{"compound": "C12H10CdCl2N6S2", "space_group": "P2/c", "method": "r²SCAN+rVV10", "field gradient Vzz (Cl) [×10²¹ V/m²]": -5.91, "field gradient's asymmetry (Cl)": 0.15, "quadrupole coupling size (Cl) [MHz]": 11.7, "highest NQR line (Cl) [MHz]": 5.86}
{"compound": "Ta5Nb4Fe", "space_group": "No. 123", "method": "DFT (r2SCAN)", "elastic constant (C11) [GPa]": 259, "elastic constant (C12) [GPa]": 148, "elastic constant (C13) [GPa]": 151, "elastic constant (C33) [GPa]": 268, "elastic constant (C44) [GPa]": 47.5, "elastic constant (C66) [GPa]": 44.5}
{"compound": "D022 HfGa3", "space_group": "I4/mmm", "method": "DFT (r2SCAN)", "interband ε2 (3 eV)": 33, "interband ε2 (5 eV)": 12}
{"compound": "Sc5PdZn4", "space_group": "No. 123", "method": "DFT (r2SCAN)", "interband ε2 (3 eV)": 10, "interband ε2 (5 eV)": 9.5}
{"compound": "C10H13N2O7Re", "space_group": "No. 2", "method": "r²SCAN+rVV10 shifted to the HSE06 gap", "refractive index at long wavelengths": 1.78, "electronic permittivity": 3.18, "refractive index at 589 nm": 1.82, "birefringence at long wavelengths": 0.073, "birefringence at 589 nm": 0.084, "Abbe number": 27}
{"compound": "K5AuF8", "space_group": "No. 82", "method": "r²SCAN shifted to the HSE06 gap", "refractive index at 589 nm (across c)": 1.53, "refractive index at 589 nm (along c)": 1.43}
{"compound": "LaPSe", "space_group": "No. 62", "method": "r²SCAN+rVV10", "elastic constant (C44) [GPa]": 34.0, "elastic constant (C55) [GPa]": 32.6, "elastic constant (C66) [GPa]": 36.3}
{"compound": "westerveldite (FeAs)", "method": "DFT (r2SCAN)", "permittivity at 633 nm (ε1)": 11, "permittivity at 633 nm (ε2)": 28}
{"compound": "Ca3Zn2Ga9", "space_group": "Immm", "method": "DFT (r2SCAN)", "resistivity times mean free path along worst axis [×10⁻¹⁶ Ω m²]": 18.3}
{"compound": "Ir2Zn5Ga", "space_group": "No. 71", "method": "DFT (r2SCAN)", "width of hyperbolic range [eV]": 0.00, "mean interband ε2 from 800 to 2500 nm": 28}
{"compound": "RbFeAs2O7", "space_group": "No. 2", "method": "r²SCAN+U", "mean Bader charge (Rb) [e]": 0.90, "mean Bader charge (Fe) [e]": 2.06, "mean Bader charge (As) [e]": 2.83, "mean Bader charge (O) [e]": -1.23}
{"compound": "Sc2ZrRh3", "space_group": "P4/mmm", "method": "DFT (r2SCAN)", "volume [Å³/atom]": 17.0}
{"compound": "Rh2UO6", "space_group": "No. 136", "method": "DFT (r2SCAN)", "bulk over shear modulus": 3.39, "longitudinal sound speed [km/s]": 6.08, "transverse sound speed [km/s]": 2.80, "mean sound speed [km/s]": 3.15, "Debye temperature [K]": 412, "minimum lattice thermal conductivity [W/(m K)]": 1.3}
{"compound": "La2Pt3CuSb4", "space_group": "No. 115", "method": "DFT (r2SCAN)", "plasma frequency [eV]": 3.43, "rms Fermi velocity [×10⁵ m/s]": 5.91, "resistivity times mean free path [×10⁻¹⁶ Ω m²]": 26.2, "lowest plasma frequency [eV]": 2.56, "highest plasma frequency [eV]": 3.79, "resistivity times mean free path along best axis [×10⁻¹⁶ Ω m²]": 21.8}
{"compound": "Sr5Si2As", "space_group": "No. 140", "method": "DFT (r2SCAN)", "mean Bader charge (Sr) [e]": 1.26, "mean Bader charge (Si) [e]": -1.90, "mean Bader charge (As) [e]": -2.16}
{"compound": "La4ZnIn", "space_group": "C2/m", "method": "DFT (r2SCAN)", "electrons per atom (filled shells, La 5d)": 2.3, "band centre from the Fermi level (filled shells, La 5d) [eV]": -1.25, "electrons per atom (filled shells, La 4f)": 0.1, "band centre from the Fermi level (filled shells, La 4f) [eV]": -0.79, "electrons per atom (filled shells, Zn 3d)": 9.9, "band centre from the Fermi level (filled shells, Zn 3d) [eV]": -7.18}
{"compound": "LaAuSi", "space_group": "No. 194", "method": "DFT (r2SCAN)", "states at Fermi level with spin-orbit coupling [per eV per atom]": 0.38}
{"compound": "Nb3WS8", "space_group": "R3m", "method": "r²SCAN+rVV10", "formation energy [eV/atom]": -1.13}
{"compound": "Cs4Rb2SbAs", "space_group": "No. 187", "method": "r²SCAN+rVV10", "volume [Å³/atom]": 48.2}
{"compound": "GdNiGa4", "space_group": "No. 63", "method": "DFT (r2SCAN)", "mean Bader basin volume (Gd) [Å³]": 17.5, "mean Bader basin volume (Ni) [Å³]": 14.5, "mean Bader basin volume (Ga) [Å³]": 17.5}
{"compound": "Y(CO3)(OH)", "space_group": "No. 19", "method": "DFT (r2SCAN)", "electrons per atom (filled shells, O 2p)": 4.8, "band centre from the valence band top (filled shells, O 2p) [eV]": -2.81}
{"compound": "Hf2ON2", "space_group": "No. 14", "method": "DFT (r2SCAN)", "mean electron effective mass [m_e]": 0.67}
{"compound": "LiAc2MnO6", "space_group": "No. 225", "method": "r²SCAN+U", "magnetisation [T]": 0.20, "spin polarisation at Fermi level [%]": 98}
{"compound": "SrHgSiS4", "space_group": "No. 40", "method": "r²SCAN+rVV10", "mean Bader basin volume (Sr) [Å³]": 19.2, "mean Bader basin volume (Hg) [Å³]": 23.4, "mean Bader basin volume (Si) [Å³]": 5.6, "mean Bader basin volume (S) [Å³]": 29.5}
{"compound": "Li2TaNbOs2Si2", "space_group": "No. 115", "method": "DFT (r2SCAN)", "electron density of states mass [m_e]": 0.34, "effective density of conduction states at 300 K [per cm³]": 4.9e+18, "distance to the next conduction band [eV]": 0.12, "hole mass [m_e]": 0.55, "hole density of states mass [m_e]": 1.2, "effective density of valence states at 300 K [per cm³]": 3.1e+19}
{"compound": "PtCu2Ag", "space_group": "No. 65", "method": "DFT (r2SCAN)", "volume [Å³/atom]": 13.8}
{"compound": "Cs3AmSb2O6", "space_group": "No. 164", "method": "DFT (r2SCAN)", "formation energy [eV/atom]": -2.00}
{"compound": "C6H4N2S3", "space_group": "No. 9", "method": "r²SCAN+rVV10", "shear modulus [GPa]": 7.1, "Young's modulus [GPa]": 17.9, "Poisson ratio": 0.26, "density [g/cm³]": 1.76, "hydrostatic bulk modulus [GPa]": 12.4, "universal anisotropy index": 3.1}
{"compound": "BiRuO4", "space_group": "No. 14", "method": "DFT (r2SCAN)", "mean electron effective mass [m_e]": 1.10}
{"compound": "SrNb10SiO19", "space_group": "No. 173", "method": "DFT (r2SCAN)", "energy above hull [meV/atom]": 0.0, "cohesive energy [eV/atom]": 6.79, "density [g/cm³]": 5.95}
{"compound": "Ba2CdThTe5", "space_group": "Cmc21", "method": "r²SCAN+rVV10", "nearest neighbours (Cd–Te) [Å]": 2.74, "nearest neighbours (Th–Te) [Å]": 3.08, "nearest neighbours (Ba–Te) [Å]": 3.43}
{"compound": "TiTa3Nb4", "space_group": "No. 123", "method": "DFT (r2SCAN)", "electrons per atom (filled shells, Ti 3d)": 2.8, "band centre from the Fermi level (filled shells, Ti 3d) [eV]": -1.21, "electrons per atom (filled shells, Ta 5d)": 4.0, "band centre from the Fermi level (filled shells, Ta 5d) [eV]": -1.65, "electrons per atom (filled shells, Nb 4d)": 4.3, "band centre from the Fermi level (filled shells, Nb 4d) [eV]": -1.68}